First-principles data

Within PBE, Ta5Ge3 in I4/mcm (biaxial ε∥ = +1.2%, (001) plane) is found to have a mean density of states in a window of roughly ±0.4 eV centred on EF of 0.381 states/eV per atom. Within AM05, Nb8C5 in R-3m is found to have a mean density of states in a window of roughly ±0.4 eV centred on EF of 0.482 states/eV per atom. Ti5NbN6 in P-3m1 (+0.75% uniaxial strain parallel to [1-100]) was studied in PBEsol, where its mean density of states in a window of roughly ±0.4 eV centred on EF equals 0.429 states/eV per atom, its strain energy equals 0.699 meV atom⁻¹ and its longitudinal stress in uniaxial tension (+) or compression (−) equals 3.140 GPa. Ti7C2N5 in C2/m (C2/m ordered phase, 43% dissimilar pairs) was studied in PBE, where its mean density of states in a window of roughly ±0.4 eV centred on EF equals 0.350 states/eV per atom and its total energy with respect to the C2/m configuration with 52% unlike-atom pairs equals 3.253 meV atom⁻¹. Within PBE, Al4TiC4 in P-3m1 (on the lattice of Al4ZrC4) is found to have a mean density of states in a window of roughly ±0.4 eV centred on EF of 0.154 states/eV per atom. W3MoGe2Si6 in C2/m was studied in PW91, where its mean density of states in a window of roughly ±0.4 eV centred on EF equals 0.154 states/eV per atom. Within r2SCAN, Chevrel-phase LiMo6Se8 is found to have a mean density of states in a window of roughly ±0.4 eV centred on EF of 0.528 states/eV per atom. ZnSn5O6 in Pm (at 2.5 gigapascals) was studied in r2SCAN+D3(BJ), where its mean density of states in a window of roughly ±0.4 eV centred on EF equals 0.072 states/eV per atom.